{"formula": "orthorhombic Ti₃GeC", "sg": "Cmcm, #63", "xc": "SevenNet-l3i5 (machine-learned potential)", "formation energy [eV/atom]": -0.83}
{"formula": "tetragonal GaAuSr₄", "sg": "P4/mmm, #123", "xc": "PET-OMat-S (machine-learned potential)", "formation energy [eV/atom]": -0.39}